Simulation summary

crystal; symmetry; case; experiment; theory; heat of formation [eV per atom]
AuZn2Bi; P21/m; -; -; r2SCAN+rVV10; -0.12
TiIr3; R-3m; -; -; DFT-r2SCAN; -0.27
Li3Mn8O16; Pm; -; -; r2SCAN+U; -2.00
CuPtMo2S6; R-3m; -; -; r2SCAN+rVV10; -0.52
InNbO3; Pbca; -; -; DFT-r2SCAN; -2.33
Al2Si; Imma; -; -; DFT-r2SCAN; 0.03
MoIrAl3; Pnma; -; -; DFT-r2SCAN; -0.60
GaGe3N5; Pnma; -; -; DFT-r2SCAN; -0.19
CoGaAl2; Cm; -; -; DFT-r2SCAN; -0.31
Ti2O3; Immm; -; Ti2O3 (α, R-3c): formation enthalpy = -1520 kJ/mol (298 K); DFT-HSE06; -3.09
Nb6Si; Pmmn; spin polarisation off; -; DFT-r2SCAN; 0.00
SrV3NSe4; Pmma; -; -; DFT-r2SCAN; -1.30